Computed values

TaTmO₄ in P2/c, no. 13, element: O, site: O2 by BSE on r2SCAN → BSE core-exciton binding energy of the first O K-edge peak 1.3 eV, O K-edge XLD 1.32 Mb